crystal	system	theory	remark	solute binding energy relative to a substitutional site in bulk Ru, negative if bound [eV]
Cu at the (21-31) twin boundary in hcp Ru	substituting on the most open Ru site, one solute atom per 0.93 nm²	r2SCAN	this method missed its lab check	-0.37